B1 zinc monoxide | PBE0 | enthalpy of formation: -1.4 eV per atom; vs measured: ZnO (P63mc): formation enthalpy -348.28 kJ/mol (298.15 K)